DFT results

formula; space group; case; theory; result
ScCu₄Sn; F4̄3m, #216; -; DFT-LDA; V/N 13.8 Å³/atom
TaVCu₆Zn₄; I4/mmm, #139; pressurized to 5 GPa; SOGGA; mean density of states in a window of roughly ±0.4 eV centred on EF 0.475 states/eV per atom